First-principles data

At the GGA-PBEsol level, cubic double perovskite Ba2BiTaO6 shows an energy relative to the R-3 structure of 17.46 meV/atom. According to GGA-PBEsol, LiNbO3 (lithium niobate) in C2/m has an energy relative to the R-3 structure of 23.74 meV/atom. According to r²SCAN, Si (silicon) has an energy relative to the R-3 structure of -198.3 meV/atom. At the GGA-PBE level, TiFeO3 in Cmcm (remark: doubtful: it includes the strain energy of another functional's geometry) shows an energy relative to the R-3 structure of 139.3 meV/atom.